Calculations on interstitial H at the Σ5 (310)[001] symmetric tilt grain boundary in θ-CuAl2 (area per solute atom of 0.91 nm²) with r2SCAN (remark: not checked against measurements) yield a segregation energy of the most favorable segregation site, with respect to an interstitial site in bulk CuAl₂ (negative for binding) of 0.03 eV.